Relaxed structures from a DFT study of interstitial He at the Lomer edge dislocation in C (Fd-3m)

They can include metastable forms and reference structures, such as a clean host or a free molecule. Learned potentials proposed many of the starting structures, and made any amorphous part.

The defect in the dipole's cell (C560He, charge -1, net moment 1 μB), relaxed in r2SCAN:
561
Lattice="12.608 -12.6352 -1.2587 12.6073 12.6352 1.2585 0 0 10.0687" pbc="T T T"
C 12.617 -11.267 -0.001
C 13.985 -10.378 -0.001
C 11.479 -10.327 -0.001
C 12.909 -7.665 -0.001
C 15.443 -7.691 -0.001
C 7.976 -7.567 -0.001
C 10.437 -7.629 -0.001
C 11.686 -6.757 -0.001
C 14.186 -6.772 -0.001
C 16.744 -6.789 -0.002
C 6.722 -6.735 -0.001
C 9.223 -6.74 -0.001
C 5.482 -4.231 -0.001
C 7.962 -4.231 -0.001
C 10.395 -4.132 -0.001
C 12.858 -4.071 -0.002
C 15.395 -4.041 -0.005
C 17.985 -4.006 -0.021
C 20.622 -3.956 0.012
C 6.722 -3.433 -0.001
C 4.312 -3.304 -0.001
C 9.133 -3.303 -0.001
C 11.552 -3.19 -0.001
C 14.051 -3.151 -0.002
C 16.619 -3.103 -0.006
C 22.018 -3.068 0.007
C 19.253 -3.025 0.009
C 5.924 -0.847 -0.001
C 7.522 -0.847 -0.001
C 0.993 -0.467 -0.001
C 3.5 -0.544 -0.001
C 9.948 -0.545 -0.001
C 12.46 -0.472 -0.001
C 14.991 -0.428 -0.001
C 23.687 -0.41 -0.004
C 17.594 -0.326 -0.004
C 21.125 -0.284 0.008
C 12.479 -12.155 1.259
C 14.068 -9.484 1.258
C 11.567 -9.436 1.259
C 12.869 -8.56 1.258
C 15.411 -8.603 1.258
C 10.403 -8.497 1.258
C 6.722 -5.9 1.258
C 9.222 -5.893 1.258
C 11.684 -5.875 1.258
C 14.184 -5.865 1.258
C 16.743 -5.862 1.258
C 19.32 -5.849 1.258
C 5.469 -5.067 1.258
C 7.974 -5.066 1.258
C 10.433 -5.002 1.258
C 12.902 -4.968 1.258
C 15.434 -4.951 1.258
C 18.014 -4.921 1.258
C 6.723 -2.624 1.258
C 4.381 -2.437 1.258
C 9.066 -2.437 1.258
C 11.461 -2.297 1.258
C 13.958 -2.255 1.258
C 16.522 -2.196 1.258
C 19.053 -2.22 1.258
C 22.149 -2.144 1.258
C 5.639 -1.674 1.258
C 7.808 -1.674 1.258
C 3.322 -1.432 1.258
C 10.127 -1.433 1.258
C 12.596 -1.361 1.258
C 15.116 -1.318 1.258
C 17.718 -1.262 1.258
C 23.571 -1.304 1.258
C 21.124 -1.093 1.258
He 19.363 -0.304 1.258
C 5.17 1.19 1.258
C 8.277 1.191 1.258
C 2.539 1.312 1.258
C 10.91 1.312 1.258
C 13.446 1.361 1.258
C 15.924 1.429 1.258
C 22.758 1.452 1.258
C 18.252 1.669 1.258
C 20.426 1.684 1.258
C 6.722 2.075 1.258
C 3.977 2.185 1.258
C 9.468 2.187 1.258
C 12.072 2.256 1.258
C 14.585 2.296 1.258
C 16.988 2.432 1.258
C 21.686 2.447 1.258
C 19.334 2.626 1.258
C 5.424 4.903 1.257
C 8.014 4.908 1.258
C 10.604 4.951 1.258
C 13.143 4.97 1.258
C 15.617 5.002 1.258
C 18.077 5.066 1.258
C 6.717 5.848 1.258
C 9.296 5.86 1.259
C 11.861 5.867 1.258
C 14.366 5.877 1.258
C 16.829 5.893 1.258
C 15.655 8.503 1.257
C 10.639 8.611 1.259
C 13.189 8.567 1.257
C 14.499 9.447 1.258
C 11.998 9.494 1.258
C 12.616 -11.267 2.518
C 13.984 -10.378 2.517
C 11.481 -10.325 2.522
C 12.909 -7.665 2.517
C 15.443 -7.691 2.517
C 7.976 -7.567 2.517
C 10.437 -7.629 2.517
C 11.686 -6.757 2.517
C 14.186 -6.772 2.517
C 16.744 -6.789 2.518
C 6.722 -6.735 2.517
C 9.223 -6.739 2.517
C 5.482 -4.231 2.517
C 7.962 -4.23 2.517
C 10.395 -4.132 2.517
C 12.858 -4.071 2.517
C 15.395 -4.041 2.52
C 17.985 -4.006 2.537
C 20.622 -3.956 2.503
C 6.722 -3.432 2.517
C 4.312 -3.304 2.517
C 9.133 -3.303 2.517
C 11.552 -3.19 2.517
C 14.051 -3.151 2.517
C 16.619 -3.103 2.522
C 22.018 -3.068 2.508
C 19.253 -3.025 2.506
C 5.924 -0.847 2.517
C 7.522 -0.847 2.517
C 0.993 -0.467 2.517
C 3.5 -0.544 2.517
C 9.948 -0.545 2.517
C 12.46 -0.472 2.517
C 14.991 -0.428 2.516
C 23.687 -0.41 2.519
C 17.594 -0.326 2.519
C 21.125 -0.284 2.508
C 5.002 0.312 2.517
C 8.445 0.313 2.517
C 2.398 0.428 2.517
C 11.051 0.427 2.517
C 13.585 0.473 2.517
C 16.103 0.538 2.516
C 22.591 0.577 2.532
C 18.532 0.848 2.534
C 20.161 0.864 2.533
C 6.722 3 2.517
C 4.042 3.089 2.517
C 9.401 3.092 2.516
C 11.986 3.152 2.516
C 14.494 3.19 2.516
C 16.919 3.301 2.516
C 21.748 3.31 2.517
C 19.332 3.434 2.517
C 5.407 3.97 2.517
C 8.033 3.974 2.517
C 10.638 4.038 2.516
C 13.185 4.072 2.516
C 15.654 4.131 2.516
C 18.09 4.23 2.517
C 20.573 4.233 2.517
C 16.829 6.741 2.516
C 9.294 6.79 2.516
C 11.86 6.777 2.516
C 14.366 6.76 2.516
C 15.618 7.633 2.516
C 8.007 7.74 2.516
C 10.605 7.697 2.516
C 13.145 7.671 2.516
C 14.596 10.341 2.516
C 12.107 10.393 2.516
C 13.466 11.279 2.516
C 12.472 -12.156 3.776
C 14.068 -9.484 3.776
C 11.567 -9.436 3.777
C 12.869 -8.56 3.777
C 15.411 -8.603 3.776
C 10.403 -8.497 3.777
C 6.722 -5.9 3.775
C 9.222 -5.892 3.775
C 11.684 -5.874 3.776
C 14.184 -5.865 3.777
C 16.741 -5.865 3.782
C 19.321 -5.848 3.775
C 5.469 -5.066 3.775
C 7.974 -5.066 3.775
C 10.433 -5.001 3.775
C 12.903 -4.968 3.776
C 15.434 -4.952 3.778
C 18.011 -4.925 3.782
C 6.723 -2.624 3.775
C 4.378 -2.437 3.775
C 9.067 -2.437 3.775
C 11.464 -2.297 3.775
C 13.971 -2.255 3.776
C 16.567 -2.19 3.777
C 22.082 -2.177 3.771
C 19.299 -2.08 3.758
C 5.637 -1.674 3.775
C 7.808 -1.674 3.775
C 3.318 -1.432 3.775
C 10.128 -1.432 3.775
C 12.601 -1.36 3.775
C 15.133 -1.312 3.776
C 23.533 -1.299 3.775
C 17.765 -1.196 3.775
C 20.909 -1.175 3.758
C 5.169 1.19 3.775
C 8.277 1.191 3.775
C 2.538 1.312 3.775
C 10.91 1.312 3.775
C 13.445 1.362 3.775
C 15.921 1.431 3.775
C 22.762 1.453 3.78
C 18.246 1.674 3.778
C 20.428 1.683 3.779
C 6.722 2.075 3.775
C 3.977 2.185 3.775
C 9.468 2.187 3.775
C 12.071 2.257 3.775
C 14.584 2.298 3.775
C 16.984 2.437 3.777
C 21.687 2.448 3.779
C 19.334 2.626 3.777
C 5.424 4.903 3.776
C 8.014 4.908 3.775
C 10.604 4.951 3.775
C 13.143 4.97 3.775
C 15.617 5.002 3.775
C 18.077 5.066 3.775
C 6.717 5.848 3.775
C 9.296 5.86 3.774
C 11.861 5.868 3.775
C 14.366 5.877 3.775
C 16.829 5.894 3.775
C 15.655 8.503 3.775
C 10.639 8.611 3.774
C 13.189 8.567 3.776
C 14.499 9.447 3.775
C 11.998 9.494 3.774
C 12.612 -11.27 5.034
C 13.982 -10.379 5.034
C 11.476 -10.33 5.034
C 12.91 -7.664 5.034
C 15.443 -7.692 5.035
C 7.976 -7.566 5.034
C 10.437 -7.628 5.034
C 11.686 -6.756 5.034
C 14.186 -6.772 5.034
C 16.744 -6.789 5.036
C 6.722 -6.734 5.034
C 9.223 -6.739 5.034
C 5.481 -4.231 5.034
C 7.962 -4.23 5.034
C 10.397 -4.131 5.034
C 12.862 -4.07 5.034
C 15.404 -4.037 5.035
C 18.005 -3.978 5.034
C 20.635 -3.964 5.029
C 6.722 -3.432 5.034
C 4.311 -3.304 5.034
C 9.133 -3.303 5.034
C 11.555 -3.19 5.034
C 14.058 -3.149 5.034
C 16.639 -3.093 5.034
C 22.01 -3.081 5.031
C 19.319 -2.996 5.028
C 5.923 -0.847 5.034
C 7.522 -0.847 5.034
C 0.986 -0.47 5.034
C 3.497 -0.545 5.034
C 9.948 -0.544 5.034
C 12.462 -0.472 5.034
C 14.996 -0.426 5.034
C 23.669 -0.418 5.034
C 17.605 -0.315 5.033
C 21.06 -0.309 5.029
C 5.001 0.312 5.034
C 8.445 0.313 5.034
C 2.396 0.427 5.034
C 11.051 0.427 5.034
C 13.586 0.475 5.034
C 16.101 0.545 5.034
C 22.571 0.558 5.034
C 18.533 0.845 5.034
C 20.138 0.85 5.033
C 6.722 3 5.034
C 4.042 3.089 5.034
C 9.401 3.092 5.034
C 11.986 3.152 5.033
C 14.493 3.191 5.033
C 16.917 3.303 5.034
C 21.747 3.31 5.035
C 19.331 3.434 5.034
C 5.408 3.971 5.034
C 8.033 3.974 5.034
C 10.638 4.038 5.033
C 13.185 4.073 5.033
C 15.653 4.132 5.034
C 18.089 4.231 5.034
C 20.572 4.234 5.034
C 16.829 6.741 5.034
C 9.294 6.791 5.031
C 11.86 6.776 5.033
C 14.366 6.76 5.034
C 15.617 7.633 5.034
C 8.008 7.742 5.027
C 10.605 7.696 5.032
C 13.145 7.67 5.034
C 14.588 10.34 5.034
C 12.08 10.387 5.034
C 13.454 11.279 5.034
C 12.472 -12.156 6.292
C 14.067 -9.485 6.292
C 11.567 -9.436 6.29
C 12.869 -8.56 6.291
C 15.41 -8.604 6.292
C 10.403 -8.497 6.291
C 6.722 -5.9 6.292
C 9.222 -5.892 6.292
C 11.685 -5.874 6.292
C 14.186 -5.864 6.292
C 16.746 -5.858 6.292
C 19.325 -5.845 6.292
C 5.469 -5.066 6.292
C 7.974 -5.066 6.292
C 10.434 -5.001 6.292
C 12.904 -4.967 6.292
C 15.439 -4.949 6.292
C 18.026 -4.907 6.292
C 6.722 -2.624 6.292
C 4.377 -2.437 6.292
C 9.067 -2.437 6.292
C 11.466 -2.297 6.292
C 13.974 -2.254 6.292
C 16.576 -2.187 6.292
C 22.078 -2.18 6.292
C 19.318 -2.076 6.292
C 5.637 -1.674 6.292
C 7.808 -1.674 6.292
C 3.316 -1.433 6.292
C 10.129 -1.432 6.292
C 12.602 -1.359 6.292
C 15.136 -1.31 6.292
C 23.525 -1.303 6.292
C 17.771 -1.192 6.292
C 20.891 -1.182 6.292
C 5.168 1.19 6.292
C 8.277 1.191 6.292
C 2.536 1.311 6.292
C 10.91 1.312 6.292
C 13.445 1.362 6.292
C 15.921 1.433 6.292
C 22.747 1.441 6.292
C 18.247 1.672 6.292
C 20.421 1.676 6.292
C 6.722 2.075 6.292
C 3.976 2.185 6.292
C 9.468 2.187 6.292
C 12.071 2.257 6.292
C 14.583 2.299 6.292
C 16.985 2.436 6.292
C 21.681 2.442 6.292
C 19.332 2.624 6.292
C 5.424 4.904 6.293
C 8.015 4.908 6.292
C 10.604 4.951 6.292
C 13.143 4.97 6.292
C 15.616 5.003 6.292
C 18.076 5.067 6.292
C 6.718 5.849 6.292
C 9.295 5.86 6.291
C 11.861 5.867 6.292
C 14.365 5.877 6.292
C 16.829 5.894 6.292
C 15.653 8.504 6.292
C 10.638 8.607 6.291
C 13.186 8.567 6.292
C 14.495 9.446 6.292
C 11.99 9.491 6.292
C 12.616 -11.267 7.549
C 13.984 -10.379 7.55
C 11.481 -10.325 7.545
C 12.909 -7.665 7.55
C 15.442 -7.692 7.549
C 10.437 -7.629 7.55
C 14.186 -6.773 7.55
C 16.744 -6.789 7.548
C 15.404 -4.037 7.549
C 16.639 -3.093 7.55
C 21.747 3.31 7.549
C 19.331 3.434 7.55
C 20.572 4.233 7.55
C 7.976 -7.567 7.55
C 11.686 -6.757 7.55
C 6.722 -6.735 7.551
C 9.223 -6.739 7.55
C 5.481 -4.231 7.551
C 7.962 -4.23 7.551
C 10.397 -4.131 7.551
C 12.862 -4.07 7.55
C 18.005 -3.978 7.55
C 20.635 -3.964 7.555
C 6.722 -3.432 7.551
C 4.311 -3.304 7.551
C 9.133 -3.303 7.551
C 11.555 -3.19 7.55
C 14.058 -3.149 7.55
C 22.01 -3.081 7.553
C 19.319 -2.996 7.557
C 5.923 -0.847 7.551
C 7.522 -0.847 7.551
C 0.986 -0.47 7.55
C 3.497 -0.545 7.551
C 9.948 -0.544 7.551
C 12.462 -0.472 7.551
C 14.996 -0.426 7.551
C 23.669 -0.419 7.55
C 17.605 -0.315 7.551
C 21.059 -0.309 7.555
C 5.001 0.312 7.551
C 8.445 0.313 7.551
C 2.396 0.427 7.551
C 11.051 0.427 7.551
C 13.586 0.475 7.551
C 16.101 0.545 7.55
C 22.571 0.557 7.55
C 18.534 0.845 7.55
C 20.138 0.85 7.551
C 6.722 3 7.551
C 4.042 3.089 7.551
C 9.401 3.092 7.551
C 11.986 3.152 7.551
C 14.493 3.191 7.551
C 16.917 3.303 7.55
C 5.408 3.97 7.551
C 8.033 3.974 7.551
C 10.637 4.038 7.551
C 13.185 4.073 7.551
C 15.653 4.132 7.55
C 18.089 4.231 7.55
C 16.829 6.741 7.551
C 9.295 6.789 7.551
C 11.86 6.776 7.551
C 14.365 6.76 7.551
C 15.617 7.633 7.551
C 8.011 7.737 7.551
C 10.605 7.695 7.551
C 13.144 7.67 7.551
C 14.586 10.339 7.551
C 12.075 10.385 7.551
C 13.451 11.278 7.551
C 12.479 -12.155 8.808
C 14.068 -9.484 8.809
C 11.566 -9.436 8.808
C 12.869 -8.561 8.809
C 15.411 -8.603 8.808
C 10.403 -8.498 8.809
C 6.722 -5.9 8.809
C 9.222 -5.893 8.809
C 11.684 -5.875 8.809
C 14.184 -5.866 8.807
C 16.741 -5.866 8.802
C 19.321 -5.848 8.809
C 5.469 -5.067 8.809
C 7.974 -5.066 8.809
C 10.433 -5.002 8.809
C 12.903 -4.968 8.808
C 15.434 -4.953 8.806
C 18.011 -4.925 8.802
C 6.723 -2.624 8.809
C 4.378 -2.437 8.809
C 9.067 -2.437 8.809
C 11.464 -2.297 8.809
C 13.971 -2.255 8.808
C 16.567 -2.19 8.808
C 22.082 -2.177 8.814
C 19.3 -2.08 8.826
C 5.637 -1.674 8.809
C 7.808 -1.674 8.809
C 3.318 -1.432 8.809
C 10.128 -1.432 8.809
C 12.601 -1.36 8.809
C 15.133 -1.312 8.808
C 23.533 -1.299 8.81
C 17.765 -1.196 8.809
C 20.909 -1.175 8.826
C 5.169 1.19 8.809
C 8.277 1.191 8.809
C 2.538 1.312 8.809
C 10.91 1.312 8.809
C 13.445 1.362 8.809
C 15.921 1.431 8.81
C 22.761 1.453 8.804
C 18.246 1.674 8.806
C 20.428 1.683 8.805
C 6.723 2.075 8.809
C 3.976 2.185 8.809
C 9.468 2.187 8.809
C 12.071 2.257 8.809
C 14.584 2.298 8.809
C 16.984 2.437 8.808
C 21.687 2.448 8.805
C 19.334 2.626 8.807
C 5.424 4.904 8.809
C 8.015 4.908 8.809
C 10.604 4.951 8.81
C 13.143 4.97 8.81
C 15.617 5.002 8.809
C 18.077 5.066 8.809
C 6.718 5.849 8.809
C 9.296 5.86 8.81
C 11.861 5.867 8.81
C 14.366 5.877 8.809
C 16.829 5.894 8.809
C 15.654 8.503 8.809
C 10.638 8.607 8.81
C 13.186 8.567 8.809
C 14.495 9.446 8.809
C 11.99 9.491 8.81
C 5.002 0.312 10.068
C 8.445 0.313 10.068
C 2.398 0.427 10.068
C 11.051 0.427 10.068
C 13.585 0.473 10.067
C 16.103 0.538 10.068
C 22.591 0.576 10.052
C 18.532 0.848 10.05
C 20.16 0.864 10.051
C 6.722 3 10.068
C 4.042 3.089 10.068
C 9.401 3.092 10.068
C 11.986 3.152 10.068
C 14.494 3.19 10.068
C 16.919 3.301 10.068
C 21.748 3.31 10.067
C 19.332 3.434 10.067
C 5.408 3.971 10.068
C 8.033 3.974 10.068
C 10.638 4.038 10.068
C 13.185 4.072 10.068
C 15.654 4.131 10.068
C 18.09 4.23 10.068
C 20.573 4.233 10.067
C 16.829 6.741 10.068
C 9.294 6.791 10.07
C 11.86 6.776 10.068
C 14.366 6.76 10.068
C 15.617 7.633 10.068
C 8.008 7.742 10.074
C 10.605 7.696 10.07
C 13.145 7.67 10.068
C 14.588 10.34 10.068
C 12.08 10.387 10.068
C 13.454 11.279 10.068
